Simulation summary

hexagonal ordered Ta₀.₂₅Nb₀.₇₅BeB in P6̄m2; r2SCAN; bulk modulus K 240 GPa